Computed values

formula & case & method & remark & Bi 4f core-level shift with respect to Bi_Si in the +1 charge state [eV] \\
\hline
diamond cubic Si & complex of substitutional Pt and substitutional Bi, charge +1, atom: Bi with 3 Si at 2.57 to 2.65 Å and 1 Pt at 2.62 Å, part of the defect & PBEsol ΔSCF on r²SCAN geometries & such values missed their lab check, which had only other elements; the ground state's spin is unsure; one k-point can split like atoms by about 0.3 eV; the frozen core may make Bi's shifts too large & -0.41 \\